Computed values

When a substitutional tin dopant adjacent to fluorine in an interstitial position in c-Si (C3v-symmetric defect, net charge -1) is calculated with r²SCAN, the bond length F-Si (at the defect, 64-site cell, one k-point) is 1.804 Å and the net spin moment is 0 μB.